## pyrite-type LiO2, (001) surface plane, t_film = 12.0 Å
PBEsol results
remark: doubtful: the cells may be in different spin or electronic states, so their differences needn't come from the stated change
E_surf: -0.32 J m-2

## Hg2CdSeTe2 [No. 36]
r2SCAN+D4 results
remark: doubtful: it includes the strain energy of another functional's geometry
enthalpy of formation: -0.33 eV/atom

## CoNb [No. 194], (10-10) surface plane, t_film = 12.9 Å
BEEF-vdW results
workfunction: 4.48 eV

## SnTlFe2O6 [No. 146], Si_Sn defect, 1/4 substitution
r2SCAN results
remark: doubtful: the cells may differ in a second way, such as a distortion that only some of them made, so their differences needn't come from the stated change
D(E) averaged from about 0.4 eV below to about 0.4 eV above EF: 0.318 states/eV per atom
spin polarization ratio near the Fermi energy: -33.23 %
net spin magnetisation per cell: 1.994 μB